crystal & case & theory & remark & result \\
\hline
the reaction HI* → H* + I* on Ir(111) precovered with 1.9 hfac per nm² & 1.61 nm² cell, hfac: hexafluoroacetylacetonate & RPBE//rev-vdW-DF2 & the saddle is mainly another motion than the bond's breaking & activation barrier relative to the adsorbed reactant 0.12 eV; reverse reaction barrier with respect to separately adsorbed products 1.48 eV \\
α-cristobalite SiO2(101) with 4.9 single silanols per nm² & those unreacted O-H bonds that were held in place (4 per cell) around the step O-Ru(EtCp)* + N2H4 → O-Ru(NHNH2)* + EtCpH (earlier: Ru(EtCp)(dmpd) binds at O-H and loses dmpd as Hdmpd; dmpd = 2,4-dimethylpentadienyl), 1.6 nm² cell & finite-field PBEsol & not checked against measurements; another conformer than in r2SCAN+rVV10; each bond is taken as a local mode & summed IR stretch intensity (before the step, E ⊥ surface) 14 km/mol \\
nitrogen dangling bond (two silicon neighbors) with added hydrogen close to the interface between Si3N4 and (001) silicon & d_int = 0.6 Å (in Si, from interface #1) & r²SCAN & one site in one model; a lower structure may be missing; the same calculation in HSE06 missed its lab check & binding energy of H relative to an interstitial H 4.3 Å into the amorphous Si3N4, E_F at the valence-band maximum of Si (positive = bound) 1.27 eV; H dissociation energy to an interstitial site 4.3 Å into a-Si3N4, E_F at the silicon midgap (positive if bound) 1.43 eV; H passivation (binding) energy vs. interstitial H at 4.3 Å depth in amorphous Si3N4, E_C − E_F = 0 in Si, positive if bound 1.43 eV \\
O vacancy with 2 added H atoms near the amorphous ZrO2/amorphous Al2O3 interface & z = 0.1 Å into amorphous Al2O3, with z = 0 at interface 1 & HSE & one site in one model & M_tot (spin) for charge state +1 1 μ_B; Hirshfeld spin population of the most spin-polarized atom, Zr, charge state +1 0.45 μ_B \\